the antipolar Pbca phase of HfO2 with Ba substituted on 3.12% of the cation sites and 1.56% of the O sites vacant for charge compensation (in-plane cell vectors of the polar phase's (111) plane scaled by -3% biaxial strain, own orientation of lowest energy, one special quasi-random Hf31BaO63 cell) was studied in HSE06 on r2SCAN+rVV10 geometries (remark: not checked against measurements), where its top of the occupied states relative to that of the polar orthorhombic Pca2_1 film, anion-aligned equals -0.06 eV and its conduction band minimum relative to that of the polar Pca21 film (aligned at the anions) equals 0.21 eV.
Within PBEsol + Boltzmann transport, body-centered cubic vanadium metal (remark: the phonons aren't converged; the mean free path is too short for Boltzmann transport to be reliable) is found to have an electron mean free path λ at 295 K, from the ρλ product and the phonon-limited resistivity of 1.46 nm and a current-weighted mean electron scattering length λ_mfp at 295 K of 1.68 nm.
the gas-phase dissociation Nb(OEt)⁻ → Nb⁻ + OEt was studied in ωB97M-V//ωB97X-D3(BJ) (remark: not checked against measurements; an atom's spin-orbit lowering may be too small; a structure keeps a stray imaginary mode), where its energy change on dissociation at 0 K equals 4.12 eV.
one W atom on free-standing graphene with a divacancy whose 4 rim atoms are replaced by N was studied in RPBE on r2SCAN+rVV10 geometries (remark: the same calculation in r2SCAN+rVV10 missed its lab check), where its Eb at the lowest-energy site, relative to the free atom (positive = bound) equals 6.52 eV, its transition-state energy relative to the isolated atom, for passage through the sheet equals -5.85 eV, its ΔE_min (ref. adatom on pristine sheet) equals -6.47 eV and its energy at the top of the pass-through path measured from the adatom state on the pristine monolayer equals -5.80 eV.
An O atom (neighbours Ga at 1.93 Å (which has 3 O), Ga at 1.93 Å (4 O), Zn at 2.00 Å (5 O), Zn at 2.12 Å (4 O); 2.09 Å from the defect) at an O vacancy (charge +1; the missing O was bonded to 2 Ga and 1 Zn; nearest metals Ga at 1.6 Å, Zn at 1.8 Å, Ga at 2.0 Å, Ga at 3.3 Å and Ga at 3.4 Å) in amorphous phase of In-Ga-Zn-O with 1:1:4 cation stoichiometry was studied in LAK on r2SCAN geometries (remark: not checked against measurements; a learned potential made the glass; it may ionize in a larger cell; this form is never the stable one in HSE06), where its A_iso(¹⁷O) equals -71.6 MHz, its principal ¹⁷O hyperfine coupling constant of smallest magnitude equals -65.1 MHz, its oxygen-17 principal hyperfine parameter A of intermediate magnitude equals -65.2 MHz and its largest-magnitude principal value of the ¹⁷O hyperfine tensor equals -84.6 MHz.
Within scalar-relativistic MP2, the isolated neutral Ar–Zn diatomic system (b = 0 trajectory on the lowest electronic state found, as a function of relative translational energy) (remark: not checked against measurements) is found to have a r_min(E = 1000 eV) of 0.508 Å and a r_min(E = 3000 eV) of 0.337 Å.
Interstitial F next to interstitial O in 4H-SiC in P63mc (4H polytype, charge +1, Cs symmetry, atom: the defect's O, with 1 C and 2 Si as neighbours) was studied in r2SCAN meta-GGA, where its ωE (stiffest axis, all other atoms clamped) equals 925 cm^-1, its second-highest vibrational wavenumber from the single-atom partial Hessian (all other atoms frozen) equals 606 cm^-1 and its lowest principal Einstein frequency of the atom with the rest of the lattice held fixed equals 322 cm^-1.
yttrium-doped wurtzite Al0.75Sc0.25N (12.5% of cation sites) (stress-free, Al30Sc12Y6N48 SQS supercell, one configuration) was studied in r2SCAN+rVV10 (remark: not checked against measurements), where its unit-cell parameter a equals 3.322 Å and its cell parameter c equals 5.028 Å.
Tetrakis(dimethylamido)hafnium adsorbed on a full inhibitor layer of benzotriazole (bound by benzotriazole + OH* → C6H4N3* + H2O; 2.1 per nm²), less one molecule per cell, on a-SiO2 (4.1 OH/nm²) (cell footprint 1.45 nm²) was studied in rev-vdW-DF2//r2SCAN+rVV10 (remark: not checked against measurements; one patch of a glass that a learned potential made; the reference layer relaxed to a lower form; the slab has a lower form), where its adsorption energy of the intact molecule, negative when bound equals -0.74 eV.
A Zn atom (with a share of the trapped electrons; neighbours O at 1.96 and 2.07 Å; nearest metal Zn at 2.41 Å; 3.46 Å from the defect) at interstitial H (charge -1; as a hydroxyl; nearest metals Zn at 2.5 Å, Zn at 2.5 Å, Zn at 2.6 Å, Zn at 2.6 Å and Zn at 3.1 Å) in amorphous Ga-Zn-O with Ga:Zn = 1:5 was studied in HSE06 ΔSCF on r2SCAN geometries (remark: not checked against measurements; a learned potential made the glass; metals trap two of the electrons, and in HSE06 such forms are almost never as stable as charge +1; includes a lasting rearrangement of the glass; without the cell's charged background, about 0.2 eV higher per unit of positive charge), where its core-electron binding energy shift ΔCEBE of Zn 2p from the Zn mean in the defect-free film equals 0.14 eV.
The reaction Si-C + H2O → Si-OH + H-C of one molecule with one Si-C bond in a-SiCN:H with 39 at.% H (modeled as Si36N22C28H54) (for cleavage of one typical 1.85 Å bond between the Si under attack (bound to 1 H, 1 N, 2 C) and the departing C (bound to 1 H, 3 Si, at 106°, 110° and 116° to that bond)) was studied in transition-state theory on r2SCAN+rVV10 (remark: not checked against measurements; the glass is a bond-switching model; no tunnelling or back reaction), where its common logarithm of the preexponential factor A in s⁻¹ (T = 25 °C, zero-point contribution included) equals 14.2, its log10 of the rate constant in s⁻¹ from the pre-reaction complex at 400 °C equals -9.8, its log10(r/s⁻¹) for the per-bond rate r at 400 °C and an equilibrium gas pressure of 1 bar equals -12.4, its common logarithm of the preexponential factor A in s⁻¹ (T = 400 °C, zero-point contribution included) equals 12.9, its log10 of the rate constant in s⁻¹ from the pre-reaction complex at 900 °C equals -0.6 and its log10(r/s⁻¹) for the per-bond rate r at 900 °C and an equilibrium gas pressure of 1 bar equals -4.8.
Within ωB97M-V/SMD//B3LYP-D4, the first intermediate in the aqueous cleavage of the Si-N bond of Si(NHSiH3)F2-NHSiH3 (a cluster model of silicon nitride) by HF with H3O⁺ (3 further explicit waters, etchant at 1 mol/L, its parts already together, associative path; at this point: adduct) is found to have a Si(central)–N(leaving) Wiberg index of 0.80, a net atomic charge of the silicon centre from intrinsic atomic orbitals of 1.91 e and a q_IAO(leaving N) of -1.19 e.
Within ωB97M-V//ωB97X-D3(BJ), the gas-phase ion-pair formation e⁻ + BH2(OtBu) → BH(OtBu)⁺ + H⁻ + e⁻ (remark: not checked against measurements) is found to have an Eth (thermochemical, 0 K) of 9.30 eV.
Within RPBE//rev-vdW-DF2, the bond-breaking step that turns adsorbed CH3CH2CH2C into adsorbed CH3CH2CHC plus hydrogen adatom on Ni/Si-terminated NiSi(111) (remark: not checked against measurements) is found to have an energy of reaction with all species adsorbed separately of -0.19 eV.
A Ga atom (bonded to 4 O at 1.76 to 1.91 Å) in Ga2O3 in the amorphous state (undefected host, quenched structure no. 3) was studied in HSE06 on r2SCAN geometries (remark: such values missed their lab check; a learned potential made the glass), where its C_Q(⁷¹Ga) equals 21.2 MHz.
Within rev-vdW-DF2 with HSE06 band edges, a F_O center in disilicon dinitride oxide in Cmc21, orthorhombic (Δμi = 0 for all elements, relative to the elemental phases) (remark: not checked against measurements) is found to have a defect formation energy with EF halfway between the VBM and CBM of 1.92 eV and a most stable charge state with the Fermi level at midgap of 1 e.
Within transition-state theory on r2SCAN+rVV10, the reaction [C2H5O]* + Ru(EtCp)2 → EtCp* + [C2H5O]Ru(EtCp) (Ru(EtCp)2 = bis(ethylcyclopentadienyl)ruthenium) at a full inhibitor layer of ethanol (bound by EtOH → C2H5O* + ½ H2; 6.7 per nm²) on clean W(110) (cell footprint 1.48 nm², gas pressure set to 10 Pa) (remark: not checked against measurements; an inhibitor lifts off the surface, over an unknown barrier; from a constrained structure, not a true saddle; the final products' energy is unknown; with estimated vibrations) is found to have a log10(net TOF / s⁻¹) at 150 °C, without competing reactions of -54.8, a log10(net TOF / s⁻¹) at 250 °C, without competing reactions of -44.7 and a log10(net TOF / s⁻¹) at 350 °C, without competing reactions of -37.8.
Within HSE06 on r2SCAN geometries, an O atom (bonded to 3 Ga; 3.58 Å from the defect) at interstitial H (charge +1; as a hydroxyl; nearest metals Ga at 2.4 Å, Ga at 2.4 Å, Zn at 2.4 Å, Ga at 2.7 Å and Zn at 2.9 Å) in amorphous phase of In-Ga-Zn-O with 1:2:1 cation stoichiometry (remark: such values missed their lab check; a learned potential made the glass) is found to have a NQCC C_Q for ¹⁷O of 5.92 MHz.
Within HSE06 + transition-state theory with a kT/h prefactor, oxygen vacancy near the a-Al2O3/a-InGaZnO4 interface (1.5 Å into the amorphous InGaZnO4 from interface 1, total charge +1, reaction: H in the O vacancy → the vacancy + H on a nearby anion) (remark: one path at one site in one model; not checked against measurements) is found to have a log10 of the ZPE-corrected forward rate constant in s⁻¹ at 125 °C of -3.9, a log10 of the ZPE-corrected forward rate constant in s⁻¹ at 400 °C of 3.2, a zero-point-corrected log10 of the reverse reaction rate in s⁻¹ at 125 °C of 0.2 and a zero-point-corrected log10 of the reverse reaction rate in s⁻¹ at 400 °C of 5.7.
Within HSE06 hybrid DFT, interstitial C near the interface of SiO2 on 4H-SiC(1-100) (0.9 Å into the 4H-SiC from interface 1, bonded to 3 C at charge +2, bonded to 3 C + 1 Si at charge -4) (remark: one site in one model; a metastable level; includes a wider rearrangement of the stack; the defect moves or rebonds away from this site; this method missed its lab check) is found to have a defect level (0/-1) above EV of 4H-SiC of 2.93 eV, a 0/-1 defect level measured down from the conduction-band bottom of 4H-SiC of 0.20 eV, a (0/-1) charge transition level above the a-SiO2 VBM of 5.08 eV and an EC − Et (0/-1, a-SiO2) of 2.39 eV.
An O atom (bonded to 1 Ga and 2 Zn; 3.78 Å from the defect) at an O vacancy (charge +2; the missing O was bonded to 2 In and 1 Zn; nearest metals Zn at 2.0 Å, In at 2.5 Å, In at 2.6 Å, Zn at 2.8 Å and Zn at 3.0 Å) in InGaZnO4 (amorphous, quench rate = 270 K/ps) was studied in r2SCAN meta-GGA (remark: not checked against measurements; a learned potential made the glass; includes a lasting rearrangement of the glass; without the cell's charged background, about 0.2 eV higher per unit of positive charge; with the core hole its sign may differ), where its initial-state oxygen 1s core-electron binding energy minus its mean value in the film without defects equals -0.36 eV and its ΔEB(O 1s, initial state) with respect to the same site in the defect-free cell equals -0.26 eV.
Within detailed balance with unit sticking on optB88-vdW//rev-vdW-DF2, Ru(acac)3 adsorbed on Ru/Si-terminated CsCl-type RuSi(110) (acac: acetylacetonate) (remark: the same calculation in rev-vdW-DF2 missed its lab check on binding energies) is found to have a log10 of the thermal desorption rate constant k_des in s⁻¹ at 200 °C of 9.3, a log10 of the thermal desorption rate constant k_des in s⁻¹ at 300 °C of 11.7 and a log10 of the thermal desorption rate constant k_des in s⁻¹ at 400 °C of 13.4.
Within DFT-LDA, brookite TiO2 with 1 Al for Ti and 1 Ta for Ti in 8 formula units (lowest arrangement found, stress-free) (remark: the same calculation in r2SCAN+rVV10 missed its lab check; these methods wrongly put other TiO2 phases below rutile; the brookite cell's phonons weren't tested) is found to have a relative phase energy E − E(rutile) of -28.1 meV per formula unit.
Within DFT-LDA, vacancy-compensated Zn-doped zinc-blende Al0.67Sc0.33N (18.8% of cation sites substituted, 6.25% of N sites vacant) (stress-free, Al23Sc16Zn9N45 SQS supercell, one configuration) (remark: the same calculation in HSE06 missed its lab check) is found to have a theoretical electronic band gap (counting any defect levels) of 1.26 eV.
the gas-phase dissociative ionization e⁻ + GaMe3(AsH3) → GaMe2(AsH3)⁺ + CH3 + 2 e⁻ was studied in B2GP-PLYP-D3(BJ)//ωB97X-D3(BJ) (remark: not checked against measurements), where its Eth (thermochemical, 0 K) equals 8.42 eV.
Within r2SCAN meta-GGA, the 13 O atoms (those within 4 Å of the defect) at an O vacancy holding one H (charge +1; as H on metal; the missing O was bonded to 1 Ga and 2 Zn; nearest metals Ga at 1.8 Å, Zn at 1.9 Å, Zn at 2.3 Å, Zn at 2.6 Å and Ga at 3.3 Å) in amorphous phase of In-Ga-Zn-O with 1:3:6 cation stoichiometry (remark: not checked against measurements; a learned potential made the glass; without the cell's charged background, about 0.2 eV higher per unit of positive charge) is found to have a mean initial-state ΔEB(O 1s) relative to the same atoms with no defect of 0.21 eV.
Within ωB97M-V//ωB97X-D3(BJ), AsOCl⁺ formation from gas-phase AsO2Cl (e⁻ + AsO2Cl → AsOCl⁺ + O + 2e⁻) (remark: not checked against measurements; unsure, as CCSD(T) disagrees) is found to have an Eth (thermochemical, 0 K) of 13.32 eV.
Within r2SCAN meta-GGA, an In atom (neighbours O at 2.10, 2.16, 2.17, 2.20 and 2.21 Å; nearest metal Zn at 3.05 Å; 2.19 Å from the defect) at an O vacancy (charge +1; the missing O was bonded to 3 In; nearest metals In at 2.2 Å, In at 2.2 Å, In at 2.4 Å, Zn at 3.2 Å and Zn at 3.4 Å) in amorphous In-Zn-O with In:Zn = 1:1 (remark: not checked against measurements; a learned potential made the glass; it may ionize in a larger cell; this method's Ga and In couplings were 30 to 70% too small in two measured radicals; the isotropic part lacks core polarization; this form is never the stable one in HSE06) is found to have a ¹¹⁵In isotropic hyperfine coupling constant of 953 MHz, a principal hyperfine parameter Aii of ¹¹⁵In (smallest in magnitude) of 923 MHz, a principal ¹¹⁵In hyperfine coupling constant of intermediate magnitude of 924 MHz and a principal value of A(¹¹⁵In) with the largest magnitude of 1014 MHz.
Within one-shot HSE06 on r2SCAN+rVV10 orbitals and geometries, a free-standing (001) film of 6 cation layers cut from tetragonal (P42/nmc) Hf0.5Zr0.5O2 (indexed on a 3.6 × 3.6 × 5.2 Å cell, Hf and Zr in alternate planes, with 1 HCl taken up on each face per 26 Å² cell) (remark: not checked against measurements) is found to have a bulk energy difference ΔE, parent phase minus monoclinic (P21/c) phase of 125.5 meV per cation.
The etch step (*Si)SiH(OH)2 + HF(g) → *SiH + SiHF(OH)2(g) (HF breaking the last Si-Si back bond) on H-covered Si(111) with one adatom bound to each topmost Si (computational cell spanning 1.15 nm² in the surface plane) was studied in transition-state theory on HSE06-D3(BJ)//r2SCAN+rVV10 with a ωB97M-V cluster correction (remark: r2SCAN+rVV10 missed its lab check on barriers), where its common logarithm of the rate in s⁻¹ per empty site for crossing the barrier from the gas at 1 Torr and 25 °C equals -18.3, its common logarithm of the rate in s⁻¹ per empty site for crossing the barrier from the gas at 1 Torr and 250 °C equals -9.5, its common logarithm of the rate in s⁻¹ per empty site for crossing the barrier from the gas at 1 Torr and 600 °C equals -4.7, its log10 of the elementary-step rate constant in s⁻¹ from the adsorbed state at T = 25 °C equals -14.3, its log10 of the elementary-step rate constant in s⁻¹ from the adsorbed state at T = 250 °C equals -2.9 and its log10 of the elementary-step rate constant in s⁻¹ from the adsorbed state at T = 600 °C equals 3.2.
Within rev-vdW-DF2, PF on the Si-terminated IrSi(011) surface (axes b < a < c) is found to have a net atoms-in-molecules (AIM) charge of the adsorbate of -0.14 e, a Δφ on adsorption at 1.57 nm² per adsorbate of 0.10 eV and a maximum harmonic vibrational wavenumber of the adsorbate of 736 cm^-1.
An Os_C center in diamond (carbon) (spin-polarized, total moment 1 μB at charge state +1 and 0 μB at charge state 0) was studied in HSE06 hybrid DFT (remark: such energies were too low in their lab check), where its vertical PL energy, conduction band electron captured by the defect at q = +1 equals 4.82 eV, its vertical defect-to-conduction-band transition energy, initial charge 0 equals 4.92 eV, its vertical emission energy for radiative hole capture at charge state 0 equals 0.38 eV and its vertical absorption energy for exciting a valence band electron to the defect at charge +1 equals 0.47 eV.